Task: estimate the DFT-r2SCAN result for an H atom (neighbours Zn at 1.76 Å (which has 4 O); nearest O at 2.40 and 2.43 Å) with the most spin in its sphere at interstitial H (charge 0; as H on metal; nearest metals Zn at 1.8 Å, Zn at 2.4 Å, Ga at 2.4 Å, In at 2.5 Å and In at 2.9 Å) in InGaZnO4 in the amorphous phase (remark: a learned potential made the glass; this form is never the stable one in HSE06).
Answer: isotropic hyperfine constant A_iso of ¹H 930 MHz, ¹H A-tensor principal value (smallest by absolute value) 928 MHz, principal ¹H hyperfine coupling constant of intermediate magnitude 930 MHz and principal value of A(¹H) with the largest magnitude 931 MHz